{"formula": "GaAl2Se3", "sg": "No. 12", "xc": "r2SCAN-L", "remark": "doubtful", "CBM effective mass [m_e]": 0.36}
{"formula": "Pb5S2SeTe2", "sg": "No. 107", "case": "+2% biaxial strain in the (110) plane", "xc": "r²SCAN", "CBM effective mass [m_e]": 0.54}
{"formula": "Li2HgSiSSe3", "sg": "No. 8", "xc": "optB88-vdW+U", "CBM effective mass [m_e]": 0.19}
{"formula": "β-V2O5", "xc": "vdW-DF-C09", "remark": "doubtful", "CBM effective mass [m_e]": 1.00}
{"formula": "spinel ZnGa2O4", "xc": "PBEsol+U", "CBM effective mass [m_e]": 0.24}
{"formula": "GeH3BCl5AsSi", "sg": "No. 11", "case": "at 1 GPa", "xc": "r2SCAN+D3(BJ)", "CBM effective mass [m_e]": 1.90}
{"formula": "Ga4Al3P6As", "sg": "No. 160", "xc": "r²SCAN", "CBM effective mass [m_e]": 0.37}
{"formula": "InGaMgO4", "sg": "R3m", "case": "-0.8% biaxial strain in the (0001) plane", "xc": "revTPSS", "CBM effective mass [m_e]": 0.23}
{"formula": "Bi2S2Te", "sg": "No. 71", "xc": "GGA-PBEsol", "CBM effective mass [m_e]": 0.15}
{"formula": "C22H12S4", "sg": "No. 2", "case": "at 4 GPa", "xc": "r2SCAN+D3(BJ)", "remark": "doubtful: the cell isn't fully relaxed", "CBM effective mass [m_e]": 2.35}
{"formula": "InGa3S4", "sg": "No. 160", "case": "at 2 GPa", "xc": "rev-vdW-DF2", "CBM effective mass [m_e]": 0.16}
{"formula": "Al2Ga2S5Se", "sg": "No. 5", "xc": "HSE", "CBM effective mass [m_e]": 0.47}
{"formula": "InAl3STe5", "sg": "No. 8", "case": "at 1.5 GPa", "xc": "r²SCAN", "remark": "doubtful", "CBM effective mass [m_e]": 0.26}
{"formula": "Li2MgCdP2", "sg": "P-4m2", "xc": "rMGGAC", "CBM effective mass [m_e]": 0.32}
{"formula": "C2H6Hg", "sg": "No. 14", "xc": "r2SCAN+D3(BJ)", "CBM effective mass [m_e]": 0.84}
{"formula": "C2I4O2Pt2", "sg": "C2/c", "case": "at 1 GPa", "xc": "HSE06+D3(BJ)", "remark": "doubtful", "CBM effective mass [m_e]": 1.33}
{"formula": "NiAs-type MgTe", "sg": "P63/mmc", "case": "+2% uniaxial strain along [11-20], other dimensions held", "xc": "HSE", "CBM effective mass [m_e]": 0.27}
{"formula": "21H-SiC", "sg": "P3m1", "case": "+2% biaxial strain in the (0001) plane, other dimensions held", "experiment": "unstrained SiC (α, wurtzite, P63mc): electron mass 0.6 m_e", "xc": "r2SCAN+D3(BJ)", "CBM effective mass [m_e]": 0.46}
{"formula": "CaMgPb2P4", "sg": "No. 82", "xc": "GGA-PBEsol", "CBM effective mass [m_e]": 0.11}
{"formula": "Ag2Zn2AlGaSe6", "sg": "P1", "case": "-4.5% uniaxial strain along [010]", "xc": "HSE", "CBM effective mass [m_e]": 0.14}
{"formula": "Mg2Al2Se5", "sg": "P-3m1", "case": "at 2 GPa", "xc": "HSE06+D3", "remark": "doubtful", "CBM effective mass [m_e]": 0.20}
{"formula": "C5H5N3Te", "sg": "No. 2", "xc": "r2SCAN+D3(BJ)", "CBM effective mass [m_e]": 1.32}
{"formula": "Rb2SrCaAsP", "sg": "No. 6", "case": "+1.5% uniaxial strain along [100]", "xc": "TM", "CBM effective mass [m_e]": 0.25}
{"formula": "MgZrSe2", "sg": "No. 194", "xc": "SOGGA11", "remark": "doubtful: the gap is so narrow that the bands may be inverted", "CBM effective mass [m_e]": 0.51}
{"formula": "cubic Hf3N4", "sg": "No. 220", "case": "+2.4% uniaxial strain along [111], other dimensions held", "xc": "GGA-PBEsol", "CBM effective mass [m_e]": 0.38}
{"formula": "Mg2NiO3", "sg": "No. 71", "xc": "r²SCAN", "remark": "doubtful", "CBM effective mass [m_e]": 2.29}
{"formula": "ZrO2", "sg": "Pca21", "case": "+3% biaxial strain in the (010) plane, other dimensions held", "xc": "revTPSS", "remark": "doubtful", "CBM effective mass [m_e]": 1.73}
{"formula": "NaCd2AlTe4", "sg": "No. 121", "xc": "GGA-PBEsol", "CBM effective mass [m_e]": 0.12}
{"formula": "CO2-III", "xc": "r2SCAN+D3(BJ)", "CBM effective mass [m_e]": 0.71}
{"formula": "CsMnBr3", "sg": "No. 194", "xc": "PBEsol+U", "remark": "not the ground state", "CBM effective mass [m_e]": 1.36}
{"formula": "CsMg3CdP3", "sg": "Pmm2", "xc": "GGA-PBEsol", "CBM effective mass [m_e]": 0.34}
{"formula": "C3H3BrO2", "sg": "No. 36", "case": "at 3 GPa", "xc": "r2SCAN+rVV10", "CBM effective mass [m_e]": 2.71}